{"compound": "Hf3Sc3C5", "space_group": "C2/m", "system": "isolated O solute atom", "method": "r2SCAN", "E_sol(O_C) [eV]": -8.05, "ΔH_sol(O on C site) at saturation [eV]": -1.20, "volume change per O atom substituting for C [Å³]": -6.7}